Simulation summary

formula, symmetry, theory, optical permittivity ε_opt
tetragonal strontium nickel tungstate, -, "HSE06, on the structure from r²SCAN+U", 4.35
SrZrSi₂O₇, P2₁/c, r²SCAN, 3.09